formula; system; theory; remark; result
non-crystalline HfO2 (OH coverage 6.7 nm⁻²) carrying the adduct of O-H* + Ru(cymene)(chd) → O-Ru(cymene)(chd·H)*; reaction Ru(cymene)(chd·H)* + H2 → RuH(cymene)* + chd·H2, 1.19 nm² supercell; ωB97M-V//r2SCAN+rVV10; "not checked against measurements; a lower path may exist; an unconfirmed saddle; one patch of a glass that a learned potential made"; "activation barrier from the adsorbed state 1.48 eV; apparent barrier (transition state vs. separated reactants) 1.32 eV"
clean TiN(100) surface; "reaction C4H10N* + H2 → BuNH2 + H* at a full inhibitor layer of butylamine (bound by BuNH2 → C4H10N* + ½ H2; 5.6 per nm²), 1.78 nm² supercell"; optB88-vdW//r2SCAN+rVV10; r2SCAN+rVV10 missed its lab check on layers' densities and losses; "activation barrier from the adsorbed state 0.30 eV; apparent barrier (transition state vs. separated reactants) 0.26 eV; E(adsorbed products) − E(separated reactants) -0.28 eV; overall energy change of reaction from isolated reactants to isolated products 1.71 eV; reaction energy including product desorption, relative to the separated reactants, with the surface annealed 1.35 eV; desorption energy of the gaseous by-product 1.99 eV"